First-principles data

Crystal; Space group; Method; Result
PtRhCo2; P2/m; PBEsol; atomic volume 13 Å³/atom
Zn3Cu5O8; P4mm; PBE+D3(BJ); formation energy from the elements -0.6 eV atom⁻¹